Relaxed structures from a DFT study of Rh on Ga's site in GaP (F-43m)

They can include metastable forms, forms that only their symmetry keeps from distorting, and reference structures, such as a clean host or a free molecule. Many lattices were held, and may come from another functional. Learned potentials proposed many of the starting structures, and made any amorphous part.

A supercell with the defect (107 Ga, 108 P and 1 Rh atoms, charge +2), relaxed in r2SCAN:
216
Lattice="0 0 16.3558 0 16.3559 0 -16.3559 0 0" pbc="T T T"
Ga -10.889 0 0.001
Ga -5.469 0 0
Ga -8.178 2.728 0
Ga -2.725 2.725 0.042
Ga -5.444 5.444 0.006
Ga 0 5.47 0
Ga -13.628 8.179 0
Ga -2.727 8.178 0
Ga -10.909 10.91 0.006
Ga 0 10.889 0
Ga -13.629 13.629 0.033
Ga -8.179 13.628 0
Rh -16.343 16.342 0.013
P -15.044 1.327 1.31
P -1.327 15.045 1.311
P -9.538 1.364 1.364
P -4.104 1.363 1.364
P -12.279 4.078 1.368
P -6.816 4.089 1.362
P -1.363 4.104 1.364
P -14.992 6.819 1.363
P -9.546 6.811 1.363
P -4.089 6.817 1.362
P -12.267 9.541 1.362
P -6.811 9.546 1.363
P -1.364 9.538 1.364
P -14.994 12.257 1.362
P -9.541 12.268 1.362
P -4.078 12.279 1.368
P -12.257 14.994 1.362
P -6.819 14.992 1.363
Ga -8.179 0 2.728
Ga -2.735 0.039 2.733
Ga -10.902 2.723 2.724
Ga -5.465 2.738 2.737
Ga -0.039 2.735 2.732
Ga -13.633 5.456 2.723
Ga -8.179 5.453 2.726
Ga -2.738 5.465 2.737
Ga -10.903 8.178 2.726
Ga -5.453 8.179 2.726
Ga 0 8.179 2.728
Ga -13.621 10.895 2.735
Ga -8.178 10.903 2.726
Ga -2.722 10.902 2.723
Ga -16.323 13.629 2.727
Ga -10.895 13.621 2.735
Ga -5.457 13.633 2.723
Ga -13.629 16.323 2.727
P -12.282 1.366 4.074
P -6.817 1.362 4.089
P -1.363 1.363 4.102
P -14.988 4.077 4.077
P -9.544 4.087 4.088
P -4.091 4.091 4.091
P -12.268 6.813 4.088
P -6.816 6.816 4.089
P -1.362 6.817 4.089
P -14.994 9.541 4.088
P -9.54 9.54 4.089
P -4.087 9.544 4.088
P -12.266 12.266 4.09
P -6.814 12.268 4.088
P -1.366 12.281 4.074
P -14.994 14.994 4.099
P -9.541 14.994 4.088
P -4.078 14.988 4.077
Ga -5.448 0.009 5.448
Ga -0.008 5.448 5.448
Ga -16.35 10.909 5.447
Ga -10.909 16.35 5.446
Ga 0.001 0 5.467
Ga -13.632 2.723 5.454
Ga -8.18 2.727 5.454
Ga -2.737 2.737 5.463
Ga -10.904 5.453 5.451
Ga -5.456 5.456 5.456
Ga -13.629 8.178 5.452
Ga -8.178 8.178 5.453
Ga -2.727 8.18 5.454
Ga -10.901 10.901 5.455
Ga -5.453 10.904 5.452
Ga -13.62 13.621 5.461
Ga -8.178 13.63 5.452
Ga -2.723 13.633 5.454
P -14.992 1.364 6.818
P -9.546 1.36 6.81
P -4.089 1.362 6.816
P -12.268 4.087 6.812
P -6.815 4.088 6.817
P -1.362 4.09 6.816
P -14.993 6.811 6.81
P -9.541 6.814 6.815
P -4.087 6.815 6.817
P -12.267 9.54 6.816
P -6.814 9.541 6.815
P -1.36 9.546 6.81
P -14.993 12.267 6.815
P -9.54 12.267 6.816
P -4.087 12.268 6.812
P -12.267 14.994 6.815
P -6.811 14.993 6.81
P -1.364 14.992 6.818
Ga -13.628 0 8.177
Ga -8.177 0.003 8.179
Ga -2.728 0 8.177
Ga -10.902 2.727 8.176
Ga -5.453 2.727 8.181
Ga 0 2.727 8.177
Ga -13.629 5.453 8.176
Ga -8.178 5.454 8.178
Ga -2.727 5.453 8.181
Ga -10.903 8.178 8.177
Ga -5.453 8.178 8.178
Ga -0.003 8.177 8.179
Ga -13.629 10.903 8.178
Ga -8.178 10.903 8.177
Ga -2.727 10.902 8.176
Ga -10.903 13.63 8.178
Ga -5.453 13.629 8.176
Ga 0 13.628 8.177
P -12.266 1.362 9.539
P -6.808 1.361 9.548
P -1.364 1.364 9.537
P -14.994 4.09 9.539
P -9.539 4.088 9.54
P -4.086 4.086 9.546
P -12.267 6.816 9.54
P -6.814 6.814 9.542
P -1.36 6.808 9.548
P -14.993 9.546 9.545
P -9.541 9.541 9.542
P -4.087 9.539 9.54
P -12.268 12.268 9.542
P -6.816 12.267 9.54
P -1.362 12.266 9.539
P -14.992 14.992 9.536
P -9.546 14.993 9.545
P -4.09 14.994 9.539
Ga -10.908 0.009 10.908
Ga 0 0 10.886
Ga -13.619 2.738 10.89
Ga -8.175 2.727 10.903
Ga -2.722 2.722 10.904
Ga -16.35 5.444 10.912
Ga -10.9 5.456 10.9
Ga -5.451 5.452 10.904
Ga -13.629 8.179 10.903
Ga -8.178 8.178 10.902
Ga -2.727 8.175 10.903
Ga -10.904 10.904 10.903
Ga -5.456 10.9 10.9
Ga -0.008 10.908 10.908
Ga -13.633 13.633 10.899
Ga -8.179 13.629 10.902
Ga -2.738 13.619 10.89
Ga -5.444 16.35 10.912
P -14.991 1.363 12.252
P -9.539 1.362 12.266
P -4.069 1.364 12.286
P -12.265 4.091 12.265
P -6.81 4.086 12.27
P -1.363 4.069 12.287
P -14.994 6.817 12.266
P -9.539 6.816 12.268
P -4.086 6.81 12.27
P -12.268 9.544 12.269
P -6.815 9.539 12.268
P -1.362 9.54 12.266
P -14.988 12.279 12.278
P -9.544 12.268 12.269
P -4.091 12.265 12.265
P -12.278 14.988 12.278
P -6.817 14.994 12.266
P -1.363 14.992 12.251
Ga -13.622 0.04 13.62
Ga -8.178 0 13.628
Ga -16.314 2.725 13.63
Ga -10.892 2.737 13.619
Ga -5.451 2.722 13.634
Ga -13.619 5.465 13.618
Ga -8.175 5.453 13.629
Ga -2.722 5.451 13.634
Ga -10.902 8.18 13.629
Ga -5.453 8.175 13.629
Ga 0 8.178 13.628
Ga -13.633 10.902 13.633
Ga -8.18 10.902 13.629
Ga -2.737 10.893 13.619
Ga -10.902 13.632 13.633
Ga -5.465 13.619 13.618
Ga -0.04 13.623 13.62
Ga -2.726 16.314 13.63
P -12.253 1.363 14.993
P -6.818 1.364 14.992
P -14.991 4.104 14.993
P -9.539 4.09 14.994
P -4.069 4.069 14.992
P -12.266 6.817 14.994
P -6.808 6.808 14.995
P -1.364 6.819 14.992
P -14.992 9.538 14.992
P -9.546 9.546 14.995
P -4.089 9.539 14.994
P -12.282 12.282 14.99
P -6.817 12.266 14.994
P -1.363 12.254 14.993
P -15.044 15.045 15.028
P -9.538 14.992 14.992
P -4.104 14.992 14.993
P -1.294 1.295 15.061
Ga -13.622 2.736 16.316
Ga -10.908 5.448 16.347
Ga -5.448 10.908 16.347
Ga -2.736 13.623 16.317
Ga -8.177 8.177 16.353
